{"formula": "BaHfP₂", "sg": "#129", "case": "cell parameters taken from BaTiP₂", "xc": "HSE06", "density of states within about 0.2 eV of the Fermi level [states/eV per atom]": 0.053}